Computed values

| Compound | System | Theory | Remark | Result |
|---|---|---|---|---|
| H/Si(100)-(2×1) with H-Si-Si-H dimers | etch step (*Si)2(*SiH)SiBr + HF(g) → (*Si)2SiBrF + *SiH2 (HF breaking the Si-Si dimer bond), 1.18 nm² surface cell | r2SCAN+rVV10 | - | Si-F distance at the transition state (a bond that the reaction forms) 2.00 Å; Si-H distance at the transition state (a bond that the reaction forms) 1.87 Å; scissile F–H bond length in the transition structure 1.09 Å; TS bond distance of the Si–Si bond cleaved in the reaction 2.94 Å; lower bound on the imaginary frequency of the transition state 672 cm⁻¹ |
| amorphous SiO2 surface bearing 4.1 OH per square nanometre | etch step (*O)2SiF2 + HF(g) → (*O)SiF3 + *OH (HF breaking the Si-O back bond), one Si at the site coordinated before the step to F at 1.58 and 1.58 Å and O at 1.59 and 1.61 Å, 1.45 nm² simulation cell | r2SCAN+rVV10 | one patch of a glass that a learned potential made; one site of one small amorphous model; the surface is metastable, as it has a lower form | Si-F separation at the saddle point (bond formed in the reaction) 2.00 Å; O-H separation at the saddle point (bond formed in the reaction) 1.12 Å; F-H separation at the saddle point (bond broken in the reaction) 1.26 Å; Si-O separation at the saddle point (bond broken in the reaction) 1.72 Å; lower bound on the imaginary frequency of the transition state 627 cm⁻¹ |